Computed values

CsK2InBr4 (I4/mmm) by LDA => G_VRH 9.06 GPa, Young's modulus (Voigt–Reuss–Hill average) 24.05 GPa, C11 55.56 GPa, C12 6.22 GPa, C13 7.11 GPa, C33 57.65 GPa